| Compound | Symmetry | System | Functional | Remark | PL FWHM (300 K, hole capture, initial charge 0) [eV] |
|---|---|---|---|---|---|
| Ga1 In1 O4 Zn1 | R3m, rhombohedral | Ce substituting for In (Ce_In) | DD-RSH-CAM | not checked against measurements | 0.73 |